compound & space group & method & average volume per atom [Å^3/atom] \\
\hline
LiZn2AlTe4 & I-42m & LDA & 27.5 \\